Crystal & Case & Functional & Remark & Barrier to migrate 10 Å from its lowest site [eV] \\
\hline
extra W atom in organosilicate low-k glass (SiCOH) with one methyl group bonded to each Si & charge 0, mean over cells & DD-PBE0 on r2SCAN geometries & not checked against measurements; the glass is a bond-switching model; a saddle is unconfirmed; a lower path may be missing; an electronic state is unsure & 4.79 \\
an extra Ge atom in amorphous SiO2 with one OH group to six Si & charge 0, mean over cells & HSE06 on r2SCAN geometries & not checked against measurements; the glass is a bond-switching model & 3.08 \\